DFT results

compound, symmetry, system, method, remark, result
trigonal ordered MgS0.5Se0.25Te0.25, #156, "biaxially strained by +2% in the (0001) plane, cell otherwise fixed", HSE06@PBE, -, calculated min. direct gap 2.253 eV
rhombohedral SrHg4As2, #166, [11-20] axis strained uniaxially by -1.6%, DFT-PBEsol, -, calculated E_g 0.00 eV
SnSi6C3Ge4, Cm, -, MS1, doubtful: it includes the strain energy of another functional's geometry, ΔH_f 0.25 eV/atom
orthorhombic HgLi2SiS2Se2, #42, -, DFT-HSE06, -, unit-cell edge length a 7.876 Å; lattice parameter b 8.040 Å; c-axis lattice parameter 11.26 Å; crystal density 4.329 g cm⁻³; average nearest-neighbour interatomic distance 2.302 Å
rhombohedral Au3Na2CsSb2, #166, -, PBEsol+D3, -, atomic volume 26.1 Å^3/atom
SrCu2O3, Pmmn, at 10 GPa, DFT-PBEsol, -, unit-cell edge length a 3.860 Å; lattice parameter b 11.33 Å; c-axis lattice parameter 3.262 Å; crystal density 6.114 g cm⁻³; average nearest-neighbour interatomic distance 1.975 Å; shortest Sr–neighbor distance in the first coordination shell 2.526 Å
F, R-3m, at 8 GPa, r²SCAN+D3(BJ), doubtful: two programs disagree under rVV10, effective mass of electrons 1.14 mₑ
rhombohedral GaZr2B, #166, "biaxially strained by +1% in the (11-20) plane, cell otherwise fixed", SevenNet-l3i5 (machine-learned potential), -, energy difference ΔE with respect to the unstrained lattice 2.501 meV/atom; average of the two in-plane principal stresses (tension taken as positive) 2.160 GPa
trigonal CdMg2S2Te, #156, -, SevenNet-0 (machine-learned potential), -, lowest optical phonon frequency at Γ (imaginary shown as negative) 52.35 1/cm
triclinic ordered Ba0.5Sr0.5CuO4, #1, -, MN15, -, calculated min. direct gap 4.225 eV
tetragonal CHN, #107, pressurized to 3 GPa, HSE06+D3, -, volumetric change -22.18 %
Co4CuRuAl2, Cmmm, -, DFT-PBEsol, -, ΔH_f -0.14 eV/atom
tetragonal GaCo4, #87, "(001) biaxial strain, ε = -2.4%", DFT-r2SCAN, doubtful, atomic volume 11.2 Å^3/atom
CuHgF5, C2/m, -, DFT-PBEsol, -, DOS within ~0.2 eV of E_F 0.254 states/eV per atom; spin polarization near the Fermi level 27.73 %; highest spin magnetic moment among all atomic sites 0.605 Bohr magnetons
orthorhombic AlHg2CuTe4, #31, [100] axis strained uniaxially by -2%, DFT-r2SCAN, -, threshold energy for strong absorption (10 per micrometer) 1.827 eV; R(589 nm) 38.28 %; refractive index at 589 nm 3.893; Im(ñ) at 589 nm 1.136; refractive index at 193 nm 1.571; Im(ñ) at 193 nm 2.089
trigonal ZrP2O6F2, #164, -, rev-vdW-DF2, -, ΔH_f -2.85 eV/atom